According to PBEsol, the (010) surface of TiTaSi4 in Amm2 (5.3 Å film) has an electron work function of 4.68 eV.
At the PBEsol level, the (10-10) surface of TaN in P-62m (12.0 Å film) shows an electron work function of 4.44 eV. In the lab, TaN (phase not stated) shows a work function of 4.3 eV (film, approximate, gate metal).
According to PBE, the (001) FeB-type TiSi surface (7.4 Å film) has an electron work function of 3.97 eV.
According to PBE+D3(BJ), a 2D sheet of In2Sb2Se3Te3 in Cm (1 layer) (remark: doubtful) has an electron work function of 5.20 eV.
At the optB88-vdW level, a (10-10)-oriented film of PtSn (about 7 Å thick, with Pb for the outermost Sn) shows an electron work function of 3.96 eV.
According to rev-vdW-DF2, a sheet of CdI2-type FeBr2 in P-3m1 (3 layers) has an electron work function of 5.42 eV.
At the PBE level, the (100) surface of ZrMoTe8 in P422 (13.1 Å film) shows an electron work function of 4.76 eV.
According to PW91, the (100) TiPdSi2 surface in Pmn21 (7.8 Å film) has an electron work function of 4.49 eV.
According to r2SCAN, the (10-10) MoAl5 surface in P6322 (4.2 Å film) has an electron work function of 4.48 eV.
According to vdW-DF-C09, the (111) LaIn3 surface in Pm-3m (5.5 Å film) has an electron work function of 3.28 eV.
At the PBE level, the (001) Hf5Te4 surface in I4/m (5.7 Å film) shows an electron work function of 3.74 eV.
At the PBE level, the (001) β-FeB surface in Pnma (7.9 Å film) shows an electron work function of 4.72 eV. When FeB (Pnma) is measured, the work function is 3.6 eV.